Simulation summary

Crystal  Symmetry  Functional  Remark  Alloy formation enthalpy from the Cmc21 parent compounds MgSn2As2 and MgSn2Bi2 [meV atom⁻¹]
MgSn2BiAs  Cmc2_1  PBEsol  doubtful: the cell and its end members may not have kept one structure  16.33